First-principles data

At the HSE06-D3(BJ)//r²SCAN+rVV10 with a ωB97M-V cluster correction level, the reaction Ge-O-H* + ZnEt2 → Ge-O-ZnEt* + C2H6 (next cycle's ligand exchange; following O-H* + GeCl4 → O-GeCl3* + HCl and then O-GeCl3* + H2O → O-GeCl2(OH)* + HCl and then O-GeCl2(OH)* + H2O → O-GeCl(OH)2* + HCl and then O-GeCl(OH)2* + H2O → O-Ge(OH)3* + HCl; the grafted Ge is bonded to one O of the surface) on α-cristobalite SiO$_2$(101) surface with 4.9 single silanol groups/nm² (computational cell spanning 1.63 nm^2) (remark: r2SCAN+rVV10 missed its lab check on barriers; other bonds change too) shows an activation barrier for the reverse reaction, starting from the adsorbed products of 2.03 eV.
According to RPBE//r²SCAN+rVV10, the reaction O-H* + HfCl4 → O-HfCl3* + HCl (first ligand exchange) on Si(111), with one OH on each top Si atom (1.15 nm² simulation cell) (remark: r2SCAN+rVV10 missed its lab check on barriers) has a backward barrier, largest climb from a minimum to a saddle of 0.38 eV.
According to HSE, a Si-O• centre near the interface of SiO$_2$ on Si(001), model 3 (5.3 Å into the amorphous SiO2 from interface 1, total charge 0, reaction: O-H + H′2 → O-H′ + HH′) (remark: one path at one site in one model; the products have a lower arrangement; this method missed its lab check) has a barrier height for the reverse reaction of 2.90 eV and an energy of the final state relative to the initial state of -0.09 eV.
According to rev-vdW-DF2//r²SCAN+rVV10, the etch step (*Ge)GeF3 + HF(g) + NH3(g) → *GeH + GeF4(g) + NH3(g) (HF breaking the last Ge-Ge back bond, with NH3 as the proton's relay; once the site has reacted with 2 HF) on H/Ge(100)-(2×1) with H-Ge-Ge-H dimers (lateral cell size: 1.28 nm²) (remark: r2SCAN+rVV10 missed its lab check on barriers; a higher saddle may lie on the way; may include the relief of strain in an etched pit; the saddle covers only part of the step) has an activation barrier in the backward direction from an intermediate of 0.49 eV.